Calculated properties

RPBE run on phosphorus diffusion in bulk body-centered cubic molybdenum (remark: the same calculation in r2SCAN missed its lab check) finished: diffusion barrier of the P_MoV_Mo pair = 1.18 eV, migration barrier of the P interstitial or interstitialcy = 0.31 eV